First-principles data

Pt2CoPdNi4Si4 in Amm2, No. 38, -0.5% biaxial strain in the (001) plane / HSE06 / density of states within about 0.4 eV of the Fermi level: 0.193 states/eV per atom / energy relative to the unstrained cell: 0.610 meV/atom / mean in-plane stress, positive in tension: -1.686 GPa
AgAu5In4Sb4 in P-1, No. 2, +0.5% biaxial strain in the (100) plane / mBEEF / density of states within about 0.4 eV of the Fermi level: 0.375 states/eV per atom